We ran r2SCAN+rVV10 on a free-standing (011) film of 8 cation layers cut from antipolar orthorhombic (Pbca) ZrO2 (indexed on a 10.1 × 5.3 × 5.1 Å cell, with 6 H2O taken up on each face per 74 Å² cell) (remark: not checked against measurements; some molecules are loosely bound and turn easily; sensitive to the arrangement of H; the k-mesh can miss a band edge) and found that its χ (bulk CBM, two-surface average) is 1.91 eV.

When a Pbcn HfO₂ (100) slab in vacuum (6 cation layers) (indexed on a 4.9 × 5.7 × 5.2 Å cell, at -3% biaxial strain, bare) is calculated with one-shot HSE06 on r2SCAN+rVV10 orbitals and geometries (remark: not checked against measurements; it may have no barrier to the lower form; only metastable; the k-mesh can miss a band edge), the χ (from bulk CBM, face with higher E_vac) is 2.10 eV and the electron affinity from the bulk CBM at the surface with the lower vacuum level is 1.86 eV.

We ran r2SCAN+rVV10 on a t-Hf₀.₅Zr₀.₅O₂ (100) slab in vacuum (P42/nmc, 8 cation layers) (indexed on a 3.6 × 3.6 × 5.2 Å cell, Hf and Zr in alternate planes, with 3 × (O replaced by 2 F) on each face per 37 Å² cell) (remark: not checked against measurements; it may have no barrier to the lower form; only metastable; the k-mesh can miss a band edge) and found that its electron affinity from the bulk CBM at the surface with the lower vacuum level is 5.09 eV.